## BaTaAsO<sub>2</sub> (P4/mmm, tetragonal)
TPSS results
near-Fermi-level density of states (DOS, window half-width ≈ 0.2 eV): 0.191 states/eV per atom